formula & case & functional & remark & result \\
\hline
amorphous SiO2 surface with an OH density of 4.1 nm⁻² & reaction O-H* + Hf(OiPr)4 → O-Hf(OiPr)3* + iPrOH (Hf(OiPr)4 = tetraisopropoxohafnium) at a full inhibitor layer of bis(dimethylamino)dimethylsilane (bound by SiMe2(NMe2)2 + H* → SiC4H12N* + C2H7N; 2.1 per nm²), 1.45 nm² of surface per supercell & optB88-vdW//r²SCAN+rVV10 & not checked against measurements; one patch of a glass that a learned potential made; the slab has a lower form & reaction energy from the separated reactants to the adsorbed products -1.20 eV \\
gas-phase dissociation nBuOH → nPr + CH2OH & parent molecule: 1-butanol & r²SCAN-D4//ωB97X-D3(BJ) & not checked against measurements & bond dissociation energy at 0 K 3.25 eV \\
the gas-phase dissociative electron attachment e⁻ + MoI5 → MoI4 + I⁻ & - & r²SCAN-D4//ωB97X-D3(BJ) & not checked against measurements & 0 K thermochemical limit for the reaction -2.30 eV \\
breaking of the Si–O bond in the SiO2 model compound Si(OSiH3)3-OH by HF combined with H3PO4 under aqueous conditions & 1 M pre-complexed etchant, +3 explicit H2O, associative route & ωB97M-V/SMD//B3LYP-D4 & this method missed its lab check; in ωB97M-V/SMD it lies below a neighboring minimum, so is no barrier from that side & relative Gibbs energy of TS2 (hydrogen transfer, 25 °C, separated reactants as zero) 39.5 kJ/mol; G_rel of the 3rd TS (2 H transfers, T = 25 °C, separated reactants as reference) 37.5 kJ/mol \\